{"compound": "dicopper tin trisulfide", "space_group": "Cmc2_1", "method": "PET-MAD-S 1.6 (machine-learned potential)", "Voigt–Reuss–Hill shear modulus [GPa]": 27.02, "polycrystalline Young's modulus (Hill) [GPa]": 72.02, "νH": 0.333, "longitudinal sound velocity vl (polycrystalline) [km s⁻¹]": 4.775, "speed of sound (shear waves, polycrystal) [km s⁻¹]": 2.390, "elastic-constant Debye temperature TD [K]": 294.0, "experiment": "Cu2SnS3 (phase not stated): longitudinal speed of sound = 4.95 km/s (298 K, ultrasonic), Debye temperature = 214 K"}
{"compound": "zinc-blende mercuric sulfide", "system": "substitutional Si on the Hg site, substitution level 1/27", "method": "LDA", "calculated electronic gap between occupied and empty levels [eV]": 0.000}
{"compound": "ordered In0.5Ga0.5N", "system": "film, in (100) orientation,, t_film ≈ 8 Å, surface ∥ parent {11-20}_hex, Al replacing the outermost In", "method": "PBEsol", "E_vac − E_CBM [eV]": 4.6}
{"compound": "γ-calcium sulphate", "space_group": "P6_422", "system": "substitutional Mg on the Ca site, substitution level 1/6", "method": "HSE06", "calculated largest gap near EF [eV]": 7.445, "calculated electronic gap between occupied and empty levels [eV]": 7.445}
{"compound": "Al6Fe", "space_group": "Cmcm", "system": "substitutional Sn on the Fe site, substitution level 1/4", "method": "WC", "density of states within about 0.4 eV of the Fermi energy [states/eV per atom]": 0.435}
{"compound": "GaIn7Se6S2", "space_group": "P1", "system": "neutral Se-site vacancy (site 3 of 6), calculated in a cell of 32 atoms", "method": "r2SCAN+D3(BJ)", "average outward displacement of the defect's nearest neighbors [angstrom]": -0.185, "maximum displacement of a host atom from its unrelaxed position [angstrom]": 0.457}
{"compound": "ZnCd7Se5Te3", "space_group": "P3m1", "system": "neutral Te-on-Se antisite defect (site 3 of 5), calculated in a cell of 48 atoms", "method": "HSE06", "calculated largest gap near EF [eV]": 0.974, "calculated electronic gap between occupied and empty levels [eV]": 0.974}
{"compound": "(110) La2O surface", "space_group": "P4/mmm", "system": "d_slab = 12.8 Å", "method": "r2SCAN+SOC", "remark": "doubtful: it includes the strain energy of another functional's geometry", "surface formation energy [J/m2]": 0.7}
{"compound": "Hf5C4N", "space_group": "C2/m", "method": "r²SCAN", "density of states within about 0.4 eV of the Fermi energy [states/eV per atom]": 0.145}
{"compound": "Ni7Pd5", "space_group": "Cmmm", "method": "r²SCAN", "density of states within about 0.4 eV of the Fermi energy [states/eV per atom]": 1.002, "spin polarization ratio near the Fermi energy [%]": -65.68, "highest spin moment of any atom [μB]": 0.962}
{"compound": "Zr2Ta3Ir", "space_group": "P63/mmc", "method": "PBEsol", "calculated bandgap [eV]": 0.0}
{"compound": "Mg6Te5Se", "space_group": "C2/m", "method": "HSE12", "B0 [GPa]": 53}
{"compound": "Ga7P3AsSb3", "space_group": "P1", "method": "revPBE0", "calculated largest gap near EF [eV]": 0.768, "calculated electronic gap between occupied and empty levels [eV]": 0.768}
{"compound": "AgAu2RhMg4", "space_group": "R-3m", "system": "substitutional Sn on the Mg site (next to 3 Ag, 4 Au, 6 Mg and 1 Rh), substitution level 1/16", "method": "r²SCAN", "remark": "doubtful", "ΔE_sub [eV]": 0.7}
{"compound": "PdCo3Fe2", "space_group": "P3m1", "method": "MS-B86bl", "remark": "doubtful: it includes the strain energy of another functional's geometry", "E_f [eV/atom]": 0.1}
{"compound": "ordered GaP0.6As0.4", "space_group": "Cm", "method": "r2SCAN+D3(BJ)-ATM", "harmonic mean of the directional hole effective masses [m0]": 0.211}
{"compound": "(010) Sr6SeTe5 surface", "space_group": "C2/m", "system": "d_slab = 20.8 Å", "method": "HSE12s", "calculated bandgap [eV]": 2.1}
{"compound": "MgZr2Sn", "space_group": "I4/mmm", "system": "(100) surface, 4.3 Å film", "method": "PBEsol", "calculated bandgap [eV]": 0.0}
{"compound": "(11-20) Cd2MgS2Te surface", "space_group": "P3m1", "system": "d_slab = 4.2 Å", "method": "r2SCAN+D4+SOC", "remark": "doubtful: it includes the strain energy of another functional's geometry", "surface formation energy [J/m2]": 0.4}
{"compound": "BaCoGe", "space_group": "P4/nmm", "method": "PET-OMat-S (machine-learned potential)", "remark": "without LO-TO splitting", "highest optical phonon frequency at Γ [cm⁻¹]": 270}
{"compound": "Nb2AlScO8", "space_group": "Cm", "system": "neutral native Nb interstitial, calculated in a cell of 36 atoms", "method": "optB88-vdW", "M_tot per cell [μB]": 1.002, "highest spin moment of any atom [μB]": 0.391}
{"compound": "Al7Ba2Ge", "space_group": "P-4m2", "system": "substitutional Pb on the Al site (site 3 of 5), substitution level 1/28", "method": "HSE06", "density of states within about 0.4 eV of the Fermi energy [states/eV per atom]": 0.229}
{"compound": "(001) V3Ti2C4 surface", "space_group": "C2/m", "system": "d_slab = 12.7 Å", "method": "HSE06", "remark": "doubtful: it includes the strain energy of another functional's geometry", "surface formation energy [J/m2]": 2.4}
{"compound": "SnZnCu2Se3Te", "space_group": "Cm", "system": "substitutional In on the Zn site, substitution level 1/4", "method": "r²SCAN", "density of states within about 0.4 eV of the Fermi energy [states/eV per atom]": 0.180}